DFT results

(11-20) SnSiGe2 surface (P3m1), hydrogen-terminated film, 8.2 Å thick / DFT (PBEsol) / electron affinity (EA): 3.36 eV
Mg2Zn, (001) surface slab, ~10 Å thick ({0001} of the parent hexagonal lattice), outermost Mg replaced by In / DFT (LDA) (remark: doubtful) / mean density of states in a window of roughly ±0.2 eV centred on EF: 0.415 states/eV per atom
Au2Ag7InSn2 (Amm2) / DFT (PBEsol) / heat of formation: 0.03 eV/atom
Nb2WMoO8 (Pmmm), O-site As (next to 1 Nb and 2 W), x_As = 12.5% / DFT (PBEsol) / mean density of states in a window of roughly ±0.4 eV centred on EF: 0.504 states/eV per atom